Computed values

monoclinic LuY2La3Se3S3 (Cm) by BEEF-vdW => electronic density of states near the Fermi level (within about 0.4 eV) 0.533 states/eV per atom, excess enthalpy over a mechanical mixture of R3m LaYSeS and R3m LaLuSeS 0.657 meV/atom
cubic KCsS (F-43m) by HSE06 => enthalpy of formation -1.1 eV per atom
rhombohedral Al3InAs2Sb2 (R3m), -1.5% biaxial strain in the (0001) plane by r²SCAN => lowest optical phonon frequency at Γ (imaginary shown as negative) 41.74 1/cm
tetragonal AgYSr2F8 (I4/mmm) by r²SCAN => static εr 8